Relaxed structures from a DFT study of one Ar atom in amorphous SnO2

They can include metastable forms, forms that only their symmetry keeps from distorting, and reference structures, such as a clean host or a free molecule. Many lattices were held, and may come from another functional. Learned potentials proposed many of the starting structures, and made any amorphous part.

A cell of the film with one added Ar (1 Ar, 70 O and 35 Sn atoms), relaxed in r2SCAN+rVV10:
106
Lattice="10.684 0.0784 0.0912 0.0793 10.8844 -0.5332 0.0901 -0.5462 10.9422" pbc="T T T"
O 0.231 1.602 0.049
O 7.916 8.557 0.075
Sn 3.519 9.808 0.151
O 1.606 10.352 0.388
Sn 7.235 6.812 0.55
O 9.504 3.754 0.555
Sn 4.929 5.072 0.568
O 1.99 3.058 0.842
O 3.727 0.942 1.058
Sn 0.1 6.663 1.174
O 6.85 0.064 1.31
O 3.292 5.856 1.381
O 8.871 6.003 1.404
Sn 8.765 9.803 1.379
O 7.165 2.882 1.586
Sn 5.546 1.71 1.741
O 1.788 7.817 1.724
O 4.372 8.962 1.756
O 4.462 3.502 1.882
Sn 1.044 1.45 1.966
O 6.031 5.976 2.028
O 10.046 8.425 2.227
O 0.529 5.009 2.309
Sn 2.497 4.326 2.453
O 7.144 8.166 2.483
O 10.336 0.092 2.662
Sn 9.256 4.366 2.75
Sn 3.514 7.36 2.771
Sn 1.007 9.324 2.887
O 10.101 2.501 3.215
Sn 6.008 9.659 3.153
O 8.194 10.385 3.221
O 2.058 0.185 3.331
O 4.932 0.576 3.377
O 2.162 2.674 3.471
O 9.058 6.187 3.847
Sn 6.91 6.488 3.816
Ar 7.204 1.826 3.91
O 7.529 4.321 3.866
O 2.739 5.743 3.925
O 5.001 8.033 4.103
O 2.514 8.588 4.051
Sn 9.57 0.764 4.473
Sn 3.242 1.335 4.519
O 0.13 10.082 4.565
O 5.551 5.536 4.953
O 6.336 10.203 5.093
O 0.127 4.676 5.315
O 7.632 7.625 5.347
O 4.755 2.447 5.364
O 0.383 7.403 5.36
Sn 6.444 3.924 5.621
Sn 3.726 8.715 5.696
Sn 1.805 5.927 5.786
Sn 9.343 6.324 5.811
O 3.785 -0.032 5.984
O 1.729 1.603 6.026
O 9.7 1.968 6.064
O 8.879 10.319 6.439
O 7.152 2.102 6.455
O 2.463 4.049 6.511
Sn 0.543 3.201 6.593
O 8.136 4.857 6.611
O 3.236 7.008 6.562
Sn 10.715 9.239 6.556
O 2.073 9.523 6.589
Sn 5.514 0.969 6.652
Sn 7.169 9.044 6.669
O 9.225 7.74 7.241
O 5.114 8.764 7.151
O 5.591 4.057 7.511
O 0.72 5.736 7.596
Sn 2.254 0.553 7.654
Sn 8.676 1.372 7.815
O 6.372 6.63 7.946
O 4.095 1.637 8.011
O 6.531 0.099 8.13
Sn 3.707 3.769 8.072
O 0.239 0.186 8.203
O 10.317 2.938 8.43
O 0.471 8.524 8.427
Sn 7.251 4.939 8.463
O 7.641 8.932 8.644
O 7.831 3.018 8.761
O 3.449 5.627 8.784
Sn 4.772 7.342 8.782
O 2.106 2.5 8.983
Sn 1.607 6.438 9.203
Sn 9.24 7.862 9.316
O 2.655 -0.079 9.571
O 8.547 5.966 9.595
Sn 0.693 10.185 9.568
Sn 6.803 10.418 9.622
O 2.979 7.893 9.694
O 8.401 0.79 9.825
O 5.185 9.176 9.85
O 4.22 3.446 10.05
Sn 0.548 2.99 10.232
Sn 3.591 1.576 10.33
O 0.145 7.17 10.414
O 1.134 4.891 10.535
O 9.651 9.64 10.467
O 5.709 1.298 10.554
O 6.831 4.335 10.602
O 5.425 6.408 10.611
Sn 7.877 2.554 10.701

A cell of the film with one added Ar (1 Ar, 70 O and 35 Sn atoms), relaxed in r2SCAN+rVV10:
106
Lattice="11.0548 -0.0293 0.2936 -0.033 10.9348 0.0089 0.2999 0.0115 10.9934" pbc="T T T"
O 2.603 1.461 0.224
O 4.896 3.13 0.335
Sn 11.007 5.672 0.343
O 1.951 9.131 0.43
O 10.279 10.623 0.356
Sn 2.804 3.55 0.561
O 0.777 4 0.874
Sn 2.846 7.273 0.904
O 7.848 2.944 0.954
O 5.956 6.21 0.986
Sn 10.996 8.894 1.002
Sn 3.475 10.606 0.98
Sn 6.198 1.742 1.297
O 3.551 5.291 1.407
O 9.276 5.765 1.446
O 0.605 7.074 1.446
Sn 9.456 1.704 1.47
Sn 7.693 7.075 1.575
O 4.239 8.789 1.626
O 9.073 8.598 1.811
O 7.886 0.541 1.981
O 0.15 1.364 2.015
O 4.878 0.589 2.323
Sn 5.373 4.886 2.396
O 2.582 3.002 2.506
O 6.669 8.37 2.83
O 0.339 9.236 2.751
O 2.488 0.254 2.875
O 5.62 2.987 2.868
Sn 0.624 3.288 2.876
O 9.654 3.257 2.918
O 2.597 7.379 2.948
O 7.309 5.481 3.012
Sn 8.115 9.799 3.101
O 0.153 5.318 3.3
Sn 0.643 7.336 3.545
Sn 4.513 8.05 3.502
Sn 0.604 0.113 3.598
Sn 3.847 1.692 3.606
Sn 9.185 5.148 3.553
O 4.922 6.089 3.923
O 9.614 10.661 4.329
O 9.209 7.133 4.361
O 0.657 2.029 4.527
O 4.055 9.731 4.46
O 7.116 10.448 4.658
O 3.676 3.258 4.779
Ar 1.901 5.153 5.215
O 4.911 1.094 5.309
O 8.167 2.056 5.3
O 3.5 7.457 5.375
O 0.802 8.043 5.396
O 1.309 10.721 5.538
O 9.416 4.661 5.589
O 6.125 8.038 5.704
Sn 5.538 10.156 5.821
Sn 2.477 9.088 5.907
Sn 8.545 0.238 6.021
O 6.899 5.513 5.962
Sn 4.962 6.306 6.085
Sn 8.093 7.235 6.102
Sn 7.822 3.661 6.306
Sn 4.394 2.658 6.496
Sn 0.838 1.528 6.554
O 8.435 9.137 6.759
O 3.968 4.667 6.973
O 6.775 0.308 7.126
O 3.994 9.918 7.066
O 2.786 1.696 7.158
O 0.724 3.374 7.175
O 9.982 0.815 7.347
O 6.139 3.301 7.289
O 9.827 6.703 7.419
Sn 10.541 4.805 7.589
O 1.181 5.952 7.866
O 4.171 7.011 7.878
O 1.978 8.734 7.919
O 8.932 3.642 7.974
O 7.235 7.064 8.139
Sn 0.276 7.752 8.113
O 1.019 0.702 8.552
Sn 2.997 5.4 8.613
O 4.788 1.768 8.686
O 10.114 9.236 8.734
Sn 3.986 8.821 8.767
Sn 8.076 8.777 8.815
O 6.017 9.33 8.836
Sn 6.343 0.38 9.124
Sn 2.812 1.348 9.196
Sn 10.217 0.228 9.421
Sn 5.764 3.459 9.369
O 2.781 3.49 9.509
O 4.795 5.161 9.545
O 8.217 10.654 9.545
O 7.273 2.155 9.575
O 7.259 4.8 9.846
O 10.328 4.806 9.794
O 3.633 10.495 9.764
Sn 6.214 6.577 9.929
Sn 8.774 3.523 10.021
O 4.485 7.656 10.345
O 10.072 2.022 10.445
O 2.223 6.096 10.39
O 10.991 7.53 10.421
O 7.76 7.763 10.605
O 5.805 0.32 11.035

A cell of the film with one added Ar (1 Ar, 70 O and 35 Sn atoms), relaxed in r2SCAN+rVV10:
106
Lattice="11.0548 -0.0293 0.2936 -0.033 10.9348 0.0089 0.2999 0.0115 10.9934" pbc="T T T"
O 2.55 1.386 0.214
Sn 0.013 5.692 0.23
O 4.882 2.962 0.399
Sn 2.791 3.446 0.61
O 1.951 9.125 0.567
Sn 2.984 7.294 0.719
O 0.814 4.059 1.048
O 5.843 6.337 1.009
Sn 3.512 10.637 0.958
O 8.068 2.662 1.057
Sn 11.009 8.862 1.117
Sn 9.604 1.183 1.275
O 3.596 5.191 1.28
O 4.411 8.887 1.35
Sn 6.35 1.579 1.424
Sn 7.698 7.038 1.495
O 9.38 5.792 1.6
O 9.032 8.499 1.613
O 0.75 7.077 1.675
O 8.017 0.275 2.085
O 0.061 1.542 2.149
O 4.904 0.559 2.386
Sn 5.377 4.876 2.387
O 2.542 3.023 2.567
O 3.122 7.287 2.677
O 6.786 8.452 2.714
O 10.607 9.895 2.729
O 5.695 2.969 2.842
O 2.512 0.305 2.867
O 7.309 5.511 2.936
Sn 0.554 3.337 3.032
Sn 4.892 8.182 3.189
Sn 8.533 9.552 3.314
O 9.657 3.559 3.444
Sn 3.858 1.792 3.561
Sn 1.469 7.013 3.646
Sn 0.68 0.068 3.7
Sn 9.222 5.445 3.691
O 0.355 5.396 3.841
O 4.907 6.185 3.856
O 1.392 8.957 4.024
O 8.741 7.478 4.237
O 4.111 9.544 4.399
O 0.844 2.012 4.566
O 7.206 10.426 4.629
O 3.886 3.446 4.692
O 9.727 10.684 4.743
O 4.792 1.082 5.277
O 8.038 2.324 5.39
O 2.682 7.122 5.366
O 5.769 8.007 5.568
Sn 2.507 9.189 5.746
Sn 5.576 10.176 5.733
O 1.301 10.79 5.723
O 8.986 5.38 5.831
O 6.424 5.432 5.856
Sn 4.49 6.188 5.859
Sn 8.458 0.496 6.019
Sn 7.597 7.15 5.978
Ar 10.718 7.976 6.02
Sn 4.387 2.716 6.447
Sn 7.675 3.905 6.425
Sn 0.823 1.651 6.585
O 8.209 8.918 6.738
O 0.531 3.565 6.87
O 3.649 4.61 6.874
O 4.004 9.926 6.944
O 6.744 0.331 7.098
O 2.773 1.866 7.184
O 9.915 0.963 7.366
O 6.045 3.313 7.41
O 4.06 6.963 7.702
O 2.021 8.747 7.811
Sn 10.485 4.911 7.928
O 1.219 5.958 7.885
O 8.822 3.794 8.08
O 7.111 6.847 8.063
O 9.786 6.755 8.218
Sn 0.445 7.75 8.429
O 1.028 0.763 8.5
Sn 3.001 5.33 8.626
Sn 4.05 8.787 8.611
O 10.247 9.231 8.603
O 4.818 1.612 8.741
Sn 8.251 8.487 8.704
O 6.037 9.224 8.737
Sn 6.419 0.225 9.148
Sn 2.844 1.275 9.168
Sn 10.206 0.175 9.259
O 4.841 5.043 9.413
Sn 5.759 3.282 9.487
O 8.257 10.424 9.465
O 7.341 2.036 9.571
O 2.745 3.447 9.565
O 3.588 10.38 9.732
Sn 6.233 6.434 9.878
O 10.404 4.658 10.027
Sn 8.787 3.401 10.145
O 4.496 7.532 10.14
O 7.221 4.636 10.163
O 10.116 1.909 10.329
O 2.199 6.142 10.362
O 7.819 7.562 10.484
O 11.019 7.52 10.631
O 5.862 0.275 11.063
O 10.686 10.563 11.168

A cell of the film with one added Ar (1 Ar, 70 O and 35 Sn atoms), relaxed in r2SCAN+rVV10:
106
Lattice="11.0548 -0.0293 0.2936 -0.033 10.9348 0.0089 0.2999 0.0115 10.9934" pbc="T T T"
Sn 0.005 5.675 0.072
O 2.614 1.443 0.216
O 4.859 3.081 0.17
O 1.968 9.095 0.425
O 10.329 10.589 0.419
Sn 2.811 3.529 0.53
Sn 2.9 7.263 0.845
O 0.804 4.011 0.909
O 7.824 2.911 0.988
O 5.925 6.321 1.016
Sn 3.484 10.594 0.959
Sn 11.03 8.842 1.063
Sn 6.132 1.762 1.216
O 3.564 5.287 1.325
Sn 9.461 1.679 1.487
O 9.362 5.812 1.524
O 0.701 6.999 1.498
Sn 7.726 7.071 1.608
O 4.299 8.817 1.57
O 9.102 8.588 1.845
O 7.903 0.496 1.961
O 0.128 1.359 2.061
O 4.895 0.594 2.317
O 2.539 2.963 2.445
Sn 5.345 4.978 2.376
O 5.231 3.06 2.624
O 2.491 0.212 2.829
O 6.696 8.394 2.849
O 0.411 9.165 2.793
Sn 0.65 3.289 2.941
O 9.713 3.341 2.918
O 7.337 5.415 2.949
O 2.755 7.357 2.885
Sn 8.158 9.798 3.137
Sn 4.609 8.117 3.458
Sn 0.626 0.071 3.605
Sn 3.768 1.702 3.553
Sn 9.248 5.225 3.598
O 0.295 5.292 3.595
Sn 0.881 7.273 3.575
O 4.992 6.154 3.919
Ar 7.272 2.49 3.952
O 9.074 7.161 4.373
O 9.653 10.616 4.365
O 0.686 1.968 4.528
O 4.093 9.745 4.454
O 7.178 10.515 4.693
O 3.395 3.226 4.757
O 4.921 1.18 5.25
O 3.428 7.427 5.307
O 0.814 8.008 5.403
O 1.372 10.7 5.525
O 9.346 4.744 5.621
O 6.106 8.074 5.713
Sn 5.546 10.229 5.801
O 8.806 2.06 5.931
Sn 2.487 9.065 5.934
O 6.84 5.506 6
Sn 8.649 0.122 6.135
Sn 4.918 6.34 6.051
Sn 8.049 7.204 6.136
Sn 4.282 2.721 6.418
Sn 7.841 3.669 6.4
Sn 0.838 1.506 6.561
O 3.858 4.71 6.847
O 8.459 9.088 6.814
O 0.728 3.403 7.03
O 6.802 0.321 7.105
O 4.012 9.93 7.053
O 2.782 1.673 7.156
O 6.075 3.291 7.198
O 10.164 0.533 7.433
Sn 10.566 4.833 7.54
O 9.837 6.723 7.455
O 1.209 5.955 7.776
O 4.117 7.041 7.822
O 1.976 8.759 7.943
O 8.897 3.846 8.063
O 7.247 7.049 8.171
Sn 0.301 7.728 8.162
O 1.059 0.764 8.634
O 4.82 1.733 8.644
Sn 3.001 5.398 8.563
Sn 4.027 8.827 8.749
O 6.053 9.331 8.833
Sn 8.104 8.755 8.866
O 10.125 9.17 8.854
Sn 6.39 0.385 9.097
Sn 2.87 1.338 9.191
Sn 5.786 3.45 9.286
O 4.857 5.176 9.38
Sn 10.287 0.178 9.489
O 7.322 2.178 9.499
O 2.801 3.494 9.472
O 8.253 10.657 9.538
O 10.391 4.782 9.835
O 3.648 10.469 9.772
Sn 6.248 6.557 9.943
O 7.245 4.776 9.985
Sn 8.803 3.541 10.067
O 2.249 6.098 10.333
O 4.524 7.634 10.302
O 10.062 2.001 10.479
O 11.035 7.495 10.481
O 7.812 7.726 10.63
O 5.831 0.301 11

A cell of the film with one added Ar (1 Ar, 70 O and 35 Sn atoms), relaxed in r2SCAN+rVV10:
106
Lattice="11.0548 -0.0293 0.2936 -0.033 10.9348 0.0089 0.2999 0.0115 10.9934" pbc="T T T"
Sn 0.01 5.682 0.061
O 5.595 0.345 0.176
O 2.586 1.448 0.226
O 4.951 3.128 0.437
O 1.946 9.096 0.399
O 10.365 10.626 0.353
Sn 2.881 3.557 0.519
Sn 2.888 7.265 0.817
O 7.974 2.724 0.874
O 0.855 4.011 0.86
O 5.942 6.271 0.932
Sn 3.517 10.659 0.966
Sn 11.032 8.837 1.07
Sn 9.516 1.44 1.353
O 3.572 5.3 1.377
O 9.354 5.881 1.445
O 4.356 8.883 1.424
Sn 6.303 1.685 1.547
O 0.739 6.968 1.519
Sn 7.701 7.149 1.467
O 9.08 8.647 1.712
O 7.99 0.414 2.17
O 0.068 1.364 2.204
O 4.759 0.75 2.423
O 2.608 3.005 2.433
Sn 5.423 4.901 2.356
O 6.689 8.49 2.683
O 2.44 0.089 2.79
Sn 0.674 3.312 2.812
O 9.746 3.462 2.777
O 2.801 7.556 2.821
O 0.271 9.14 2.809
O 6.04 3.138 2.91
O 7.34 5.679 2.951
Sn 4.751 8.191 3.271
Sn 8.33 9.553 3.372
Sn 9.219 5.295 3.458
Sn 1.028 7.249 3.639
Sn 3.507 1.648 3.696
O 0.242 5.339 3.651
Sn 0.598 10.925 3.673
O 4.873 6.222 3.775
O 8.822 7.622 4.274
O 1.371 1.948 4.456
O 3.957 9.531 4.494
O 9.652 10.743 4.519
O 3.939 3.409 4.578
O 7.086 10.437 4.677
O 4.637 1.034 5.32
Ar 10.069 2.762 5.291
O 0.609 8.178 5.338
O 2.885 7.102 5.369
O 7.627 2.091 5.5
O 8.918 5.198 5.505
O 5.868 8.049 5.574
O 1.334 10.673 5.605
Sn 5.446 10.169 5.791
O 6.483 5.522 5.896
Sn 4.601 6.267 5.877
Sn 7.8 7.193 5.982
Sn 2.41 8.961 5.954
Sn 8.398 0.296 6.114
Sn 7.582 3.851 6.321
Sn 4.364 2.767 6.379
Sn 0.95 1.486 6.597
O 8.292 9.091 6.732
O 3.662 4.655 6.817
O 0.731 3.387 7.072
O 3.937 9.839 7.053
O 6.637 0.231 7.185
O 2.856 1.772 7.204
O 9.984 0.817 7.343
O 5.964 3.393 7.389
O 9.855 6.687 7.562
Sn 10.592 4.831 7.746
O 4.138 6.991 7.776
O 8.893 3.755 7.871
O 1.227 5.939 7.861
O 7.21 6.982 8.042
O 1.969 8.709 7.984
Sn 0.29 7.718 8.181
O 1.086 0.638 8.524
Sn 3.027 5.37 8.579
Sn 8.094 8.706 8.725
O 10.13 9.212 8.684
O 4.834 1.673 8.845
Sn 4.009 8.773 8.755
O 6.035 9.247 8.909
Sn 6.351 0.298 9.231
Sn 2.868 1.311 9.206
Sn 10.246 0.17 9.364
O 7.35 2.099 9.402
Sn 5.783 3.357 9.463
O 2.813 3.461 9.499
O 4.838 5.093 9.454
O 8.243 10.575 9.535
O 10.357 4.724 9.844
O 3.704 10.452 9.785
O 7.289 4.709 9.932
Sn 6.248 6.494 9.852
Sn 8.801 3.408 9.966
O 10.18 1.966 10.337
O 2.241 6.072 10.342
O 4.489 7.539 10.259
O 11.008 7.512 10.482
O 7.84 7.652 10.474

A cell of the film with one added Ar (1 Ar, 70 O and 35 Sn atoms), relaxed in r2SCAN+rVV10:
106
Lattice="11.4006 0.1175 -0.2385 0.1139 10.7982 -0.2036 -0.2348 -0.2068 10.6589" pbc="T T T"
Sn 8.214 1.882 -0.201
O 2.824 10.526 -0.183
O 4.053 4.651 0.23
Ar 5.637 9.887 0.195
Sn 10.036 9.977 0.169
O 0.201 4.14 0.262
Sn 2.117 4.82 0.53
Sn 8.217 7.276 0.679
O 8.17 0.144 0.913
O 9.929 6.2 0.915
Sn 5.788 4.156 1.149
Sn 0.14 2.299 1.152
O 9.607 2.409 1.234
O 6.779 5.941 1.156
Sn 3.51 1.244 1.31
O 2.104 2.665 1.342
O 7.249 2.84 1.38
O 0.003 0.325 1.717
O 1.351 8.723 1.673
O 9.444 8.863 1.738
O 6.964 8.283 1.912
O 3.806 7.38 2.076
O 4.722 2.585 2.187
O 1.452 5.539 2.327
Sn 7.845 10.042 2.497
Sn 10.804 5.533 2.742
Sn 5.613 6.968 2.727
O 6.029 10.786 2.718
O 5.068 5.006 2.822
O 3.124 0.03 2.851
O 0.036 3.435 2.892
Sn 8.603 2.852 2.979
Sn 2.076 7.308 3.024
Sn 1.218 10.416 3.033
O 9.001 4.81 3.204
O 11.261 7.391 3.344
O 8.382 0.91 3.599
O 10.918 10.303 3.943
Sn 4.92 3.384 4.072
Sn 4.767 10.402 4.135
O 6.999 3.347 4.194
O 7.146 6.663 4.165
O 5.219 8.378 4.226
O 1.996 8.988 4.168
O 1.412 1.331 4.449
O 8.485 9.23 4.428
O 9.994 2.411 4.618
Sn 0.419 3.08 4.806
O 2.76 6.706 4.83
Sn 10.482 8.535 4.827
O 4.591 1.574 4.912
O 3.064 3.659 4.987
O 0.128 5.033 5.013
Sn 9.424 0.607 5.306
Sn 7.404 5.008 5.339
O 5.298 4.933 5.381
Sn 6.9 8.266 5.431
O 6.185 10.207 5.633
O 3.387 10.372 5.737
Sn 2.839 1.638 5.921
O 9.587 7.125 5.967
O 9.157 4.481 6.131
Sn 2.565 8.436 6.064
Sn 3.49 5.379 6.173
O 0.634 7.921 6.288
O 10.242 10.028 6.449
O 7.979 1.255 6.606
O 1.361 2.912 6.577
O 4.267 7.397 6.713
Sn -0.007 5.974 6.837
O 7.117 6.566 6.805
O 10.439 1.83 7.23
O 6.895 3.837 7.18
O 7.685 9.033 7.243
O 1.905 5.731 7.31
Sn 8.737 3.018 7.415
Sn 6.64 0.029 7.63
O 3.848 1.784 7.673
O 1.419 0.629 7.898
Sn 8.677 7.461 7.945
O 10.924 4.513 7.997
O 4.437 4.901 7.977
O 2.562 8.956 8.113
O 5.013 9.888 8.178
Sn 10.936 0.059 8.323
O 10.602 7.032 8.316
Sn 0.602 2.707 8.412
Sn 6.441 5.245 8.505
Sn 4.464 7.94 8.612
Sn 3.164 0.096 8.821
O 6.572 1.22 9.129
Sn 4.075 3.268 9.107
O 8.391 5.777 9.171
O 2.107 3.582 9.32
O 6.126 7.068 9.265
O 9.239 0.17 9.425
O 8.866 3.095 9.366
Sn 10.47 5.559 9.727
O 5.97 3.733 9.799
O 0.008 9.245 9.763
O 0.136 1.445 9.912
O 8.667 8.276 9.864
O 3.996 1.51 10.163
O 3.424 7.418 10.15
O 0.966 6.31 10.416
Sn 1.714 8.329 10.406

A cell of the film with one added Ar (1 Ar, 70 O and 35 Sn atoms), relaxed in r2SCAN+rVV10:
106
Lattice="11.4006 0.1175 -0.2385 0.1139 10.7982 -0.2036 -0.2348 -0.2068 10.6589" pbc="T T T"
O 1.701 6.655 -0.058
O 3.02 10.553 -0.067
O 7.071 0.496 0.105
O 4.071 4.802 0.123
Sn 2.397 8.499 0.227
Sn 7.978 7.137 0.297
O 0.21 4.213 0.469
Sn 10.58 9.759 0.547
Sn 2.138 4.868 0.645
O 9.716 6.099 0.938
Sn 5.749 4.193 1.006
O 7.424 3.166 1.171
O 6.653 5.961 1.173
O 9.629 2.243 1.276
Sn 3.657 1.195 1.405
Sn 0.234 2.341 1.354
O 2.226 2.751 1.502
O 6.854 8.386 1.489
Sn 7.219 10.356 1.569
O 0.142 0.402 1.923
O 0.983 8.766 1.851
O 3.472 7.639 2.03
O 9.206 9.88 1.999
O 5.289 10.67 2.043
O 4.9 2.662 2.091
O 1.363 5.558 2.478
Sn 5.449 7.099 2.497
O 4.79 5.156 2.659
O 11.246 3.586 2.81
Sn 10.727 5.554 2.803
O 2.849 0.076 2.937
Sn 8.462 2.836 2.87
Sn 1.847 7.334 3.197
O 7.475 0.888 3.259
O 8.928 4.821 3.421
Sn 1.083 10.517 3.361
O 11.095 7.415 3.491
Sn 4.86 3.54 3.931
O 9.811 1.8 3.985
O 6.965 6.713 3.985
O 5.145 8.491 3.958
Sn 4.621 10.441 3.977
O 6.927 3.398 4.081
O 1.906 8.996 4.318
O 10.894 10.181 4.391
Sn 8.872 0.08 4.45
O 1.155 1.467 4.541
O 4.338 1.625 4.503
Sn 11.191 3.129 4.815
O 8.532 8.954 4.787
O 2.929 6.835 4.88
O 3.114 3.735 5.04
O 0.149 5.028 5.14
Sn 7.614 5.032 5.133
Sn 10.491 8.388 5.218
O 5.391 4.94 5.309
Sn 6.613 8.093 5.46
O 6.137 10.116 5.517
O 9.444 3.652 5.739
O 3.37 10.507 5.688
Sn 2.722 1.798 5.784
Sn 3.607 5.408 6.111
Sn 2.693 8.529 6.141
O 8.234 0.844 6.203
O 9.742 6.819 6.269
O 0.795 7.822 6.45
Ar 5.758 2.222 6.576
O 1.171 2.886 6.574
O 7.177 6.461 6.588
O 4.673 7.672 6.64
O 7.461 4.057 7.04
Sn 0.229 5.835 7.068
O 10.146 9.383 7.244
Sn 8.812 2.599 7.327
Sn 7.004 10.693 7.258
O 2.165 5.726 7.407
O 10.488 1.533 7.49
O 7.448 8.777 7.49
O 3.45 1.941 7.698
O 4.577 4.911 7.838
O 10.94 4.316 7.952
O 1.397 0.468 8.078
Sn 9.165 7.795 8.092
O 2.905 9.006 8.102
Sn 6.542 5.286 8.27
O 5.262 10.22 8.326
Sn 11.14 10.694 8.445
O 7.485 1.465 8.497
Sn 0.678 2.524 8.471
Sn 4.815 8.226 8.607
O 10.793 6.722 8.659
Sn 3.235 0.19 8.9
Sn 3.972 3.416 9.075
O 8.344 5.924 9.139
O 6.242 7.012 9.297
O 9.048 3.26 9.355
O 2.016 3.66 9.392
O 5.978 3.759 9.612
Sn 10.105 5.058 9.698
O 9.486 0.068 9.986
O 0.366 9.131 9.995
O 0.257 1.458 10.127
O 8.939 8.326 10.133
O 4.017 1.643 10.168
O 4.031 7.922 10.339
Sn 8.163 1.714 10.383

A cell of the film with one added Ar (1 Ar, 70 O and 35 Sn atoms), relaxed in r2SCAN+rVV10:
106
Lattice="11.4006 0.1175 -0.2385 0.1139 10.7982 -0.2036 -0.2348 -0.2068 10.6589" pbc="T T T"
O 1.647 6.648 0.001
O 3.025 10.527 -0.037
O 7.018 0.57 0.064
O 4.083 4.777 0.112
Sn 7.876 7.105 0.128
Sn 2.351 8.499 0.211
O 0.21 4.22 0.458
Sn 10.52 9.844 0.48
Sn 2.148 4.847 0.624
O 9.462 5.927 0.664
Sn 5.735 4.216 1.052
O 9.634 2.313 1.228
O 7.4 3.164 1.174
O 6.615 5.993 1.193
O 6.723 8.447 1.288
Sn 3.637 1.213 1.407
Sn 0.235 2.373 1.359
O 2.224 2.764 1.454
Sn 7.138 10.399 1.506
O 0.16 0.433 1.914
O 0.974 8.789 1.864
O 9.156 10.141 1.893
O 3.48 7.702 2.012
O 5.224 10.689 2.038
O 4.88 2.653 2.135
O 1.455 5.515 2.524
Sn 5.428 7.128 2.475
Ar 8.991 7.572 2.638
O 4.757 5.165 2.674
Sn 8.498 2.85 2.837
O 2.863 0.336 3.09
O -0.016 3.318 3.201
Sn 10.992 5.395 3.164
Sn 1.903 7.353 3.187
O 7.392 0.896 3.262
O 9.06 4.798 3.441
Sn 1.098 10.529 3.354
O 11.352 7.302 3.71
O 5.182 8.552 3.922
O 9.75 1.799 4.05
Sn 4.871 3.514 3.964
O 6.944 3.46 3.976
O 6.867 6.688 4.009
Sn 4.685 10.517 4.018
O 1.971 9.033 4.3
O 10.826 10.137 4.25
Sn 8.79 0.071 4.432
O 1.111 1.305 4.817
O 4.628 1.657 4.825
O 2.953 6.832 4.886
O 8.526 8.98 4.884
Sn 11.196 2.965 5.011
O 3.068 3.673 4.975
Sn 7.587 5.002 5.101
O 0.24 4.885 5.31
O 5.339 4.931 5.305
Sn 10.547 8.46 5.286
Sn 6.585 8.079 5.484
O 6.124 10.112 5.534
O 3.428 10.492 5.718
O 9.434 3.697 5.818
Sn 2.822 1.764 5.866
Sn 3.546 5.332 6.087
Sn 2.743 8.536 6.126
O 8.155 0.838 6.202
O 9.807 6.846 6.242
O 7.214 6.401 6.543
O 0.843 7.912 6.518
O 4.715 7.696 6.626
O 1.319 2.91 6.676
O 7.158 3.812 6.861
Sn 0.268 5.915 7.151
O 10.145 9.422 7.22
Sn 8.682 2.549 7.271
Sn 6.91 10.703 7.272
O 10.495 1.588 7.39
O 2.207 5.824 7.431
O 7.425 8.772 7.467
O 3.802 1.858 7.662
O 4.551 4.884 7.818
O 11.005 4.373 7.978
O 1.457 0.544 8.112
Sn 9.147 7.797 8.058
O 2.909 9.018 8.095
Sn 6.54 5.192 8.156
O 5.271 10.144 8.411
O 7.291 1.527 8.456
Sn 0.663 2.565 8.515
Sn 11.026 -0.052 8.601
Sn 4.777 8.159 8.607
O 10.806 6.788 8.669
O 8.355 5.929 8.848
Sn 3.283 0.174 8.919
Sn 4.048 3.369 9.066
O 9.001 3.25 9.241
O 6.196 6.907 9.239
O 2.083 3.622 9.374
O 6.015 3.779 9.629
Sn 10.064 5.066 9.656
O 9.427 0.125 9.888
O 0.336 9.191 9.98
O 0.19 1.472 10.117
O 8.89 8.347 10.086
O 4.025 1.621 10.196
Sn 8.105 1.776 10.338
O 3.946 7.803 10.295
